Calculated properties

Within PBEsol, Al2O3: α-Al2O3 with 1 O and 1 H added, in charge state −1, structure 2407b0 is found to have an energy from the start of -1.19 eV.

HfO2: polar orthorhombic HfO2 with 2 Si and 2 H added, and 2 Hf removed, structure 3813ba was studied in PBEsol, where its energy from the start equals -2.36 eV.

Within r²SCAN, GaN: GaN with 2 Mg, 1 O and 2 H added, and 2 Ga and 1 N removed, in charge state −1, structure 434a8d is found to have an energy from the start of -3.01 eV.

the Si(001) slab with an additional 2 N and 2 H (model 008688) was studied in r²SCAN, where its energy from the start equals -2.68 eV.